DFT results

Sn2GeSe3 (P-3m1), -0.75% biaxial strain in the (0001) plane | DFT-PBE | perpendicular strain ε_⊥ along the (0001) normal 0.700 %
TaWS2Se2 (P3m1), +1% biaxial strain in the (0001) plane | PBE+D3(BJ) | perpendicular strain ε_⊥ along the (0001) normal -0.257 %
Sc2Ge2Te5 (P-3m1), +4.5% biaxial strain in the (0001) plane | rev-vdW-DF2 | perpendicular strain ε_⊥ along the (0001) normal -3.372 %
Ag2ZnIn2S5 (P3m1), +1.5% biaxial strain in the (0001) plane | PBE+D3(BJ) | perpendicular strain ε_⊥ along the (0001) normal -1.463 %